Formula; Space group; System; Method; Result
CuAu-I ordered In₀.₅Ga₀.₅As; P4̄m2, #115; (001) plane strained biaxially by +0.8%; r²SCAN; "lattice constant a 4.188 Å; lattice constant c 5.872 Å; density 5.392 g/cm³; mean distance to the nearest neighbour 2.526 Å; shortest distance from In to its first shell of neighbours 2.626 Å; longest distance from In to its first shell of neighbours 2.626 Å"
Ca₂WTeO₈; I4̄, #82; (100) plane strained biaxially by -2%; MACE-MPA-0 (machine-learned potential); "energy relative to the unstrained cell 1.996 meV/atom; mean in-plane stress, positive in tension -0.571 GPa"